Calculated properties

Crystal & System & Method & Fe-C bond length (avg.) [Å] & Closest approach of carbon and hydrogen atoms in different molecules [Å] & Shortest nonbonded H...H distance between molecules [Å] & Shortest nonbonded C...C distance between molecules [Å] \\
\hline
solid Fe(C5H4Me)2 & molecular crystal, space group P21/c, 4 formula units per primitive cell & rev-vdW-DF2 & 2.036 & 2.68 & 2.19 & 3.54 \\